Formula, Symmetry, System, Functional, Formation energy [eV]
tetragonal Hf4NbN4, "I4/m, tetragonal", "neutral niobium on the hafnium site (Nb_Hf), vs. pure elements, 36 atoms/cell", PBEsol, 1.04